First-principles data

| crystal | symmetry | case | theory | remark | result |
|---|---|---|---|---|---|
| hydroxylated α-Al2O3(0001), with 15.3 bridging OH per nm² | - | C atom (in a molecule with no bond to the surface; bonded to 2 H and 2 C; one of 4 alike) of intact adsorbed HexSH, coverage 0.73 per nm² | r2SCAN+rVV10 | - | bond distance R(C–H) 1.10 Å; smallest bonded C–C distance 1.52 Å; longest C-C bond distance 1.53 Å; z − z(top heavy atom of the adsorbate-free surface) 4.1 Å |
| the gas-phase protolysis TaCl5 + CH3SH → Ta(CH3S)Cl4 + HCl | - | - | CCSD(T)//ωB97X-D3(BJ) | the same calculation in ωB97M-V missed its lab check on transition metals' reaction enthalpies | enthalpy of reaction at 298 K 13.6 kJ mol⁻¹ |
| As on Si's site near the interface of HfO2/SiO2 on Si0.75Ge0.25(001) strained to Si | - | 3.1 Å into the Si0.75Ge0.25 from interface 1, the upper (001) face of Si0.75Ge0.25 against SiO2 | r²SCAN | one site in one model; shallow levels aren't counted | sole stable charge state within the Si0.75Ge0.25 band gap 1 e |
| α-cristobalite SiO2(101) with 4.9 single silanols per nm² | - | band of the bend of OH bonded to Si (mixed with the Si-O stretch of OH bonded to Si; motion of the slab's own bonds; 2 modes per cell) at the reacting site before the step O-H* + Mo(NMe2)4 → O-Mo(NMe2)3* + HNMe2, 1.6 nm² cell | r2SCAN+rVV10 | not checked against measurements | out-of-plane IR intensity per cell 2.2 km/mol |
| Ag | Fm-3m, cubic | La in solid solution | r²SCAN | this method missed its lab check on differences between solutes | activation energy for vacancy-mediated diffusion at equilibrium, referenced to the most stable site 1.00 eV |
| Nb on Hf's site in a stack of monoclinic HfO2(010) between Mo(110) electrodes | - | 2.4 Å from the outermost atomic plane of the electrode at interface 1, coordinated by 1 Mo and 5 O, 9.4×10¹³ cm⁻² | PBEsol | one site in one model; includes another atom's leaving its site | number of electrons transferred from the defect to the electrode (Bader) -0.43; charge state of the Nb atom by Bader charge partitioning 1.59 e |
| bare Ir(111) | - | ordered monolayer of the thiol C6HF5S (R-SH → RS* + ½ H2, R = pentafluorophenyl), 2.62 molecules per nm², 1 per cell | BEEF-vdW on rev-vdW-DF2 geometries | this kind of calculation missed its lab check; such changes were mostly too negative; a ring has leant over, and binds through its carbons | work function change upon coating -0.06 eV |
| interstitial O near the interface of Si4O5N2 on Si(001) | - | 2.7 Å into the amorphous Si4O5N2 from interface 1, bonded to 1 N + 1 Si at charge 0, bonded to 2 Si at charge -2, Fermi level at the VBM of Si, against O2 molecules | HSE06 | one site in one model; not converged with the cell's size; not checked against measurements | defect formation energy in charge state -1 0.63 eV |
| antimony-doped R3m InGaZnO4 with a dopant concentration of 1.4×10²¹ cm⁻³ (11.1% of the zinc sites) | - | host crystal with unmixed Ga and Zn layers at its undoped r2SCAN lattice constants, regularly spaced neutral dopants on sites with mirror symmetry only, without spin-orbit effects | TASK on r2SCAN geometries | the same calculation in HSE06 missed its lab check; another form is close in energy, and other methods may prefer it | Moss–Burstein shift from rigid-band filling of the pure host to the same electron concentration 1.265 eV; optical effective mass for the same electron doping modeled by a rigid Fermi-level shift in the undoped host 0.476 m₀; ħω_p (unscreened, undoped host in the RBA, equal electron density) 1.99 eV |
| ZrB2 | P6/mmm | Ta on Zr's site | PBEsol on r2SCAN geometries | not checked against measurements; may not be converged with the cell's size | solution energy of Ta relative to bulk Ta and bulk Zr 0.90 eV |
| LiF(100) | - | ligand transfer F* + CH3OH → OCH3* + HF, which hands OCH3 to a top Li atom (originally bonded to 5 F), 1.18 nm² cell | HSE06-D3(BJ)//r2SCAN+rVV10 | r2SCAN+rVV10 missed its lab check on barriers; a higher saddle may lie on the way; a lower path may exist; the saddle may be that of another motion | E_a from the adsorbed state 1.78 eV; transition-state energy vs. reactants at infinite separation 1.32 eV; barrier for the reverse step, starting from the adsorbed products 0.86 eV |
| hexagonal MoSi2(10-11) surface (Si-terminated) containing one Pt-on-Mo point defect at a depth of 2.4 Å | - | - | BEEF-vdW on rescaled rev-vdW-DF2 geometries | the same calculation in rev-vdW-DF2 missed its lab check on pure metals | substitutional formation energy E_form (Pt supplied by solid platinum, Mo removed to solid molybdenum) 0.62 eV; energy of the impurity at this site relative to the same kind of site 4.6 Å deep (negative means more stable here) -0.73 eV |
| gaseous TeMe(NHMe) | - | name: methyl(methylamido)tellurium | G0W0@ωB97X-D3(BJ)//ωB97X-D3(BJ) | not checked against measurements | binding energy of occupied level 2 counted down from the HOMO, degenerate levels counted once 9.2 eV; binding energy of occupied level 3 counted down from the HOMO, degenerate levels counted once 10.7 eV; binding energy of occupied level 4 counted down from the HOMO, degenerate levels counted once 12.5 eV; binding energy of occupied level 5 counted down from the HOMO, degenerate levels counted once 14.3 eV; binding energy of occupied level 6 counted down from the HOMO, degenerate levels counted once 14.6 eV; binding energy of occupied level 7 counted down from the HOMO, degenerate levels counted once 15.2 eV |
| MgF2(110) | - | ligand transfer F* + BCl3 → Cl* + BFCl2, which hands Cl to a top Mg atom (originally bonded to 5 F; already with 1 Cl in place of as many F), 1.58 nm² cell | rev-vdW-DF2//r2SCAN+rVV10 | not checked against measurements; a state may be metastable | net reaction energy including product desorption, relative to the separated reactants, for the lowest-energy surface form found -0.22 eV |
| amorphous Si2N2O with 1.7 NH2, 3.4 OH and 3.4 NH per nm² | - | etch step (*N)(*O)2Si(NH2) + HF(g) → (*N)(*O)SiF(NH2) + *OH (HF breaking the Si-O back bond, with a neighbouring group of the surface as the proton's relay), at the Si that starts bonded to O at 1.63, O at 1.64, N at 1.71 and N at 1.72 Å, whose 1.63 Å bond breaks, 1.18 nm² cell | HSE06-D3(BJ)//r2SCAN+rVV10 | one patch of a glass that a learned potential made; one site of one small amorphous model; the surface is metastable, as it has a lower form | calculated E_g of the thin slab before reaction, surface states included 5.19 eV; highest occupied orbital energy of the initial slab on the absolute vacuum scale -6.25 eV; lowest unoccupied level of the slab relative to the vacuum level before reaction -1.06 eV |
| extra tin atom in amorphous SiO2 with an OH content of one group per six Si atoms | - | most stable site in each amorphous cell, cell-averaged | r²SCAN | not checked against measurements; the glass is a bond-switching model | (+2/0) CTL above the VBM 2.59 eV |
| polar Pca2₁ phase of HfO2 with 6.25 cat.% Sr and 6.25 cat.% W | - | at zero stress, one Hf28Sr2W2O64 SQS realization, spatially uniform switching, roles of polar and spacer layers exchanged | PBEsol | not checked against measurements; another path to the same state is lower | polarization switching barrier 51.5 meV per formula unit |
| interstitial P in amorphous Ta50Si20N30 | - | initially placed in the largest voids and relaxed, averaged over sites | r²SCAN | not checked against measurements; a learned potential made the glass; the glass settled further at some sites | solution energy with respect to elemental bulk P 0.03 eV |
| In2O3 (amorphous) | - | reaction In-O + H2 → In-H + H-O of one molecule with one In-O bond, single 2.13 Å bond chosen for low E_TS, 5 O around the attacked In and 4 In around the leaving O, whose other bonds make 102°, 112° and 141° with this one | r2SCAN on r2SCAN+rVV10 geometries | the same calculation in r2SCAN+rVV10 missed its lab check on reaction energies; a learned potential made the glass; other bonds change too; the search is unsure in glasses with a metal; reducing the cations instead may be far more favourable; includes a lasting rearrangement of the glass | energy change on reaction, starting from the free gas and the gas-free glass (negative when favoured) 0.51 eV |
| Al0.25Ga0.75N with Si3N4 films on its polar faces | - | N atom (bonded to 1 H at 1.02 Å, 1 Al at 1.92 Å and 2 Ga at 1.94 to 1.97 Å; 3.6 Å from the defect's centre; 0.9 Å into the Al0.25Ga0.75N from the interface at the N face (000-1) of Al0.25Ga0.75N) at an N vacancy (charge +3; 2.3 Å into the amorphous Si3N4 from the interface at the N face (000-1) of Al0.25Ga0.75N) in a stack | HSE06 | one small model of the interface; includes a wider rearrangement of the stack; atoms move off their sites; the defect has rebonded away from its first site; a lower structure may be missing | IAO atomic charge of nitrogen in the electronic ground state -0.88 e |
| hydroxylated anatase TiO2(001), with 4.7 terminal OH per nm² | - | reaction O-TiCl3* + H2O → O-TiCl2(OH)* + HCl (co-reactant's ligand exchange; following O-H* + TiCl4 → O-TiCl3* + HCl; the grafted Ti is bonded to one O and one OH of the surface), 1.28 nm² cell | rev-vdW-DF2//r2SCAN+rVV10 | not checked against measurements | reaction energy for the lowest-energy site found, between separated reactants and separated products -0.34 eV |
| a-InGaZnO4 terminated by OH at an areal density of 6.9 nm⁻² | - | band of the bend of OH bonded to Ga (one mode per cell) at the reacting site after the step O-SnMe3* + H2O → O-SnMe2(OH)* + CH4 (earlier: SnMe4 binds at O-H and loses Me as CH4), cell covering 1.2 square nanometres | r2SCAN+rVV10 | not checked against measurements; one small patch, and a learned potential made the glass; the product may have lower forms | out-of-plane IR intensity per cell 10 km/mol |
| the reaction Rh(EtCp)(cod)* → Rh(cyclo[CCH2CH2CHCHCH2CH2CH])(EtCp)* + H* on Rh(211) precovered with 7.9 NH per nm² | - | 1.78 nm² cell, cod: 1,5-cyclooctadiene | rev-vdW-DF2 | this method missed its lab check on clean surfaces' barriers; any barrier to entering the layer is left out | energy of the activated complex relative to the reactant in the gas phase -0.31 eV |
| Ge(100)(2×1) with 0.5 ML OH and 0.5 ML H paired on each dimer, with OH confined to one side of the row | - | Hf atom (in Cl3Hf; bonded to 3 Cl, and to 2 O of the surface) of reacted HfCl4 (split into Cl3HHfO (with OH from the slab, on O) and Cl (on Ge)), coverage 0.78 × 10¹⁴ cm⁻² | r2SCAN on r2SCAN+rVV10 geometries | other products may be lower | ground-state Bader charge of Hf 2.46 e |